PBEsol run on ordered AlAs0.4P0.6 (R3m) finished: εs = 10.9